formula & symmetry & case & functional & remark & result \\
\hline
AlSn & P6̄m2, no. 187 & - & PET-OMAD-S (machine-learned potential) & - & min. optical phonon freq. at Γ (imag. as negative) 119.8 cm⁻¹ \\
Mg₂AsBr & R3m, no. 160 & at 4 GPa & vdW-DF-cx & - & min. optical phonon freq. at Γ (imag. as negative) 58.97 cm⁻¹ \\
Pb₂CGe & P3m1, no. 156 & - & DFT-r2SCAN & - & min. optical phonon freq. at Γ (imag. as negative) 32.65 cm⁻¹ \\
GaAlB₂N₄ & Amm2, no. 38 & uniaxial [100] strain of -1% & DFT-PBEsol & - & min. optical phonon freq. at Γ (imag. as negative) 196.1 cm⁻¹; mean clamped-ion dielectric constant 5.159; static refractive index n(0) averaged over directions 2.271 \\
HfZrO4 & P21/m & - & DFT-PBEsol & - & min. optical phonon freq. at Γ (imag. as negative) 20.36 cm⁻¹; mean clamped-ion dielectric constant 3.145; static refractive index n(0) averaged over directions 1.774 \\
AuGaSTe & Pm, no. 6 & - & PET-OMat-S (machine-learned potential) & - & min. optical phonon freq. at Γ (imag. as negative) 25.28 cm⁻¹ \\
L10 PtNi & P4/mmm & at 8 GPa & AM05 & - & min. optical phonon freq. at Γ (imag. as negative) 199.7 cm⁻¹ \\
WMoS₄ & P6̄m2, no. 187 & uniaxial [0001] strain of +0.5% & GFN1-xTB (tight binding) & doubtful: it relaxed to a cell whose proportions differ from the given one's by over 8% & min. optical phonon freq. at Γ (imag. as negative) 21.74 cm⁻¹ \\
Ge₂ZrTiO₆ & P4/mmm, no. 123 & - & DFT-PBE & - & min. optical phonon freq. at Γ (imag. as negative) -249.7 cm⁻¹ \\
GaAlNP & P3m1, no. 156 & - & MACE-MPA-0+D3(BJ) (machine-learned potential) & - & min. optical phonon freq. at Γ (imag. as negative) 114.3 cm⁻¹ \\
Si₃Ge₃N₈ & R3, no. 146 & - & PET-OMat-S+D3(BJ) (machine-learned potential) & - & min. optical phonon freq. at Γ (imag. as negative) 167.8 cm⁻¹ \\
SiS2-type beryllium bromide & - & uniaxial [001] strain of -3% & PBE+D3(BJ) & - & min. optical phonon freq. at Γ (imag. as negative) 48.97 cm⁻¹; mean clamped-ion dielectric constant 3.150; static refractive index n(0) averaged over directions 1.775 \\